{"compound": "α-quartz SiO2(10-10) with 7.6 vicinal silanols per nm², after replacing 7.6 OH per nm² by F", "system": "removal of one surface atom as SiF4(g), 1.31 nm² slab cell", "method": "r2SCAN+rVV10", "remark": "not checked against measurements; an upper bound", "lowest-energy removal cost among the sites examined, any ligands taken off the surface [eV]": 9.19}
{"compound": "half-OH, half-H terminated Ge(100)-(2×1) surface (one of each per dimer, every OH on the same side of the row) with F in place of 0.8 OH per nm²", "system": "removal of one surface atom as GeF(g), 1.28 nm² slab cell", "method": "r2SCAN+rVV10", "remark": "not checked against measurements; an upper bound", "lowest-energy removal cost among the sites examined, any ligands taken off the surface [eV]": 4.95}
{"compound": "Si(100)-p(2×2) + 10.2 I/nm², adsorbed on the bare buckled-dimer surface", "system": "removal of one surface atom as SiI4(g), 1.18 nm² slab cell", "method": "RPBE//r2SCAN+rVV10", "remark": "not checked against measurements; a rebuilt layer, which a real surface needn't reach; an upper bound", "lowest-energy removal cost among the sites examined, any ligands taken off the surface [eV]": -0.66}
{"compound": "4H-SiC(000-1), with one H on each top C atom, after adsorbing 2.0 O per nm²", "system": "removal of one surface atom as SiO(g), 0.98 nm² cell", "method": "RPBE//r2SCAN+rVV10", "remark": "not checked against measurements; a rebuilt layer, which a real surface needn't reach; an upper bound; on the hexagonally stacked one of this polytype's two terraces", "lowest-energy removal cost among the sites examined, any ligands taken off the surface [eV]": 3.44}
{"compound": "initially bare Si0.5Ge0.5(100), with buckled dimers (p(2×2)), after adsorbing 1.6 H per nm²", "system": "removal of one surface atom as SiH(g), 1.23 nm² cell", "method": "RPBE//r2SCAN+rVV10", "remark": "not checked against measurements; an upper bound; one random arrangement of the alloy", "lowest-energy removal cost among the sites examined, any ligands taken off the surface [eV]": 5.31}
{"compound": "initially bare InP(110), after adsorbing 24.5 O per nm²", "system": "removal of one surface atom as PO(g), 1.47 nm² cell", "method": "rev-vdW-DF2//r2SCAN+rVV10", "remark": "not checked against measurements; a rebuilt layer, which a real surface needn't reach; an upper bound", "lowest-energy removal cost among the sites examined, any ligands taken off the surface [eV]": 7.85}
{"compound": "structurally rearranged fluorine-bearing amorphous Al2O3 with 3.6 oxygen atoms per square nanometer each replaced by 2 F", "system": "removal of one surface atom as AlF3(g), 1.11 nm² slab cell", "method": "RPBE//r2SCAN+rVV10", "remark": "not checked against measurements; a rebuilt layer, which a real surface needn't reach; an upper bound; one patch of a glass that a learned potential made", "lowest-energy removal cost among the sites examined, any ligands taken off the surface [eV]": 3.49}